| Formula | Space group | Case | Method | Remark | Result |
|---|---|---|---|---|---|
| Ru(10-10) surface carrying 1.1 adsorbed sulfur atoms per nm², with no termination before adsorption | - | surface unit cell of 0.92 nm² | r²SCAN+rVV10 | r2SCAN+rVV10's magnetism here may be an artefact; this method missed its lab check on level shifts | electronic work function 4.86 eV; ΔWF vs. unmodified surface 0.00 eV |
| Si₂Ta | P6₂22 | free-standing 1.07 nm diameter [2-1-10] nanowire, wire stoichiometry Ta₁₀Si₂₀, 30 atoms in the 1D unit cell | RPBE on rescaled r²SCAN geometries | this method missed its lab check on elements' work functions; partly reconstructed from the ideal cut | workfunction ϕ 4.33 eV |
| Al₃Hf | I4/mmm | free-standing 1.16 nm thick (101) film, tI8 D0₂₂ lattice, 13-layer slab cut 0.90 Å above the next Al layer, Al termination top and bottom | PBEsol on rescaled r²SCAN geometries | this method missed its lab check on elements' work functions; partly reconstructed from the ideal cut | workfunction ϕ 4.17 eV |
| F-adsorbed HfN(100) (θ = 4.9 F/nm², initially adsorbate-free surface) | - | surface unit cell of 0.81 nm² | RPBE//r²SCAN+rVV10 | r2SCAN+rVV10's magnetism here may be an artefact | electronic work function 4.90 eV; ΔWF vs. unmodified surface 2.68 eV |
| NTa | Fm-3m | free-standing 0.43 nm diameter [100] nanowire, wire stoichiometry Ta₃N₃, 6 atoms in the 1D unit cell | PBEsol on rescaled r²SCAN geometries | this method missed its lab check on elements' work functions | workfunction ϕ 3.80 eV |
| initially bare Mo(211), after adsorbing 16.5 Br per nm² | - | 0.97 nm² cell | r²SCAN+rVV10 | a rebuilt layer, which a real surface needn't reach; r2SCAN+rVV10's magnetism here may be an artefact; this method missed its lab check on level shifts | electronic work function 5.59 eV; ΔWF vs. unmodified surface 1.40 eV |
| Rh(100) surface carrying 13.9 adsorbed fluorine atoms per nm², with no termination before adsorption | - | surface unit cell of 1.15 nm² | r²SCAN+rVV10 | its electronic state is in doubt; this method missed its lab check on level shifts | electronic work function 7.61 eV; ΔWF vs. unmodified surface 2.41 eV |
| Al₃Os₂ | I4/mmm | free-standing 2.2 nm thick (110) film, 10-atomic-layer-thick film | RPBE on rescaled r²SCAN geometries | this method missed its lab check on elements' work functions | workfunction ϕ 4.69 eV |
| MoP | P-6m2 | free-standing 0.84 nm thick (10-10) film, 6 atomic layers, unlike faces with the top one P-terminated, with 9.7 O atoms/nm² adsorbed in an ordered layer on the top face | r2SCAN | this method missed its lab check on elements' work functions | (Φ_top + Φ_bottom)/2 5.56 eV |
| SiTi | Pnma | free-standing 2.93 nm thick (100) film, 36 atomic planes, both surfaces ending in Ti 0.86 Å above the adjacent Si plane as cut | PBEsol on rescaled r²SCAN geometries | this method missed its lab check on elements' work functions | workfunction ϕ 2.99 eV |
| Ir(100) surface carrying 13.6 adsorbed chlorine atoms per nm², with no termination before adsorption | - | surface unit cell of 1.18 nm² | RPBE//r²SCAN+rVV10 | a rebuilt layer, which a real surface needn't reach; r2SCAN+rVV10 missed its lab check on level shifts | electronic work function 6.23 eV; ΔWF vs. unmodified surface 0.83 eV |
| Nb(110) surface carrying 9.8 adsorbed oxygen atoms per nm², with no termination before adsorption | - | surface unit cell of 0.92 nm² | RPBE//r²SCAN+rVV10 | r2SCAN+rVV10 missed its lab check on level shifts | electronic work function 4.42 eV; ΔWF vs. unmodified surface 0.04 eV |
| SiTa₂ | I4/mcm | free-standing 0.83 nm diameter [100] nanowire, wire stoichiometry Ta₁₄Si₇, 21 atoms in the 1D unit cell | r2SCAN | this method missed its lab check on elements' work functions; magnetic here, unlike the bulk, perhaps spuriously | workfunction ϕ 3.69 eV |
| Al3Ti | I4/mmm | free-standing 1.02 nm diameter [100] nanowire, D022 structure, 20 atoms per repeat, as Al15Ti5 | PBEsol on rescaled r²SCAN geometries | this method missed its lab check on elements' work functions | workfunction ϕ 4.03 eV |
| initially bare Ag(111), after adsorbing 20.8 H per nm² | - | 0.86 nm² cell | r²SCAN+rVV10 | a rebuilt layer, which a real surface needn't reach; this method missed its lab check on level shifts | electronic work function 4.72 eV; ΔWF vs. unmodified surface 0.21 eV |
| Pd(100) surface carrying 6.6 adsorbed chlorine atoms per nm², with no termination before adsorption | - | surface unit cell of 1.21 nm² | rev-vdW-DF2//r²SCAN+rVV10 | its electronic state is in doubt; r2SCAN+rVV10 missed its lab check on level shifts; r2SCAN+rVV10's magnetism here may be an artefact | electronic work function 5.71 eV; ΔWF vs. unmodified surface 0.33 eV |